| Crystal | Case | Theory | Remark | BE(Ru 3d5/2) relative to the Fermi edge with single-line experimental calibration [eV] | Binding energy offset of the ruthenium 3d5/2 photoemission peak from the substrate's own peak [eV] | Initial-state term of ΔEB(Ru 3d5/2) relative to the substrate line [eV] | Core-hole screening contribution to the Ru 3d5/2 BE shift relative to the substrate signal [eV] |
|---|---|---|---|---|---|---|---|
| (0001) face of ruthenium with 25% of its hcp hollows filled by oxygen in a 2×2 superstructure | surface Ru atom (bonded to O and 9 Ru, and to Ti of the adsorbate; 1.2 Å below the adsorbate-free surface's top heavy atom) beside intact adsorbed TiBr4, surface concentration Γ = 0.99 nm⁻² | r²SCAN ΔSCF on r²SCAN+rVV10 geometries | its lab check passed, but had no case like this; partly dissociated, with a bond stretched by over 18%; at best metastable, as a reacted form is lower; a bond of the surface opens | 279.81 | -0.18 | -0.17 | -0.01 |